ordered Sr0.75Ca0.25Hg2 [Cm] by PET-OMAD-S (machine-learned potential) -> transverse speed of sound in a polycrystal 1.232 km/s, elastic Debye temperature 137.9 K
Bi4AsPSe3S [Cm] by r²SCAN -> hole mass (harmonic mean over directions) 0.273 m_e, highest zone-centre vibration of the computed cell 349.8 cm⁻¹, energy of mixing from Bi4As2Se3S and Bi4P2Se3S in the Cm structure 3.811 meV/atom
MoRu2Ni2 intermetallic [I4mm] by PET-OMat-S (machine-learned potential) -> lowest optical phonon at the zone centre (negative if imaginary) 109.9 cm⁻¹
titanium manganese rhodium silicide (TiMnRhSi) [F-43m] by optB88-vdW -> volume 12.8 Å³/atom
AgPtNiZn intermetallic [I-4m2] by GGA-PBEsol -> resistivity at 300 K 5.9 μΩ cm
LiMn3S4F2 [P-3m1], -2% uniaxial strain along [11-20] by PBEsol+SOC -> magnetic moment 1.19 μB/atom
TiNbAl6 intermetallic [P4/mmm] by GGA-PBEsol -> lowest optical phonon at the zone centre (negative if imaginary) 158.7 cm⁻¹, resistivity from phonons at 300 K (in the basal plane) 16.81 μΩ cm, resistivity from phonons at 300 K (along c) 21.92 μΩ cm, electron-phonon coupling constant λ 0.115, electrons' mean free path at 300 K 16.07 nm
Be3ZnTe4 [P-43m] by SCAN0 -> calculated band gap 3.47 eV
Ga3AlN3As [Cm] by PET-OMAD-S (machine-learned potential) -> volume 13.4 Å³/atom
SrHe2TiF6 [Fm-3m] by HLE16 -> calculated smallest direct gap 4.562 eV
Al3P2As [Pmm2] by GGA-PBEsol (remark: without LO-TO splitting) -> highest zone-center phonon 446 cm-1
indium yttrium oxide (InYO2) [P63/mmc], lattice parameters set to InBiO2 values by SevenNet-0 (machine-learned potential) -> lowest optical phonon at the zone centre (negative if imaginary) -33.19 cm⁻¹
LiAgZnSiSe4 [I-4] by r²SCAN -> electron effective mass 0.21 m_e
ordered Cd0.2Hg0.4Zn0.4Te [Imm2] by DFT-LDA (remark: doubtful: the gap is so narrow that the bands may be crossed or inverted) -> calculated band gap 0.05 eV
GaPOS3 [P1] by vdW-DF -> calculated band gap 2.59 eV
Ti2ZnNi3Al2 intermetallic [P-4m2] by GGA-PBEsol -> resistivity at 300 K 53.6 μΩ cm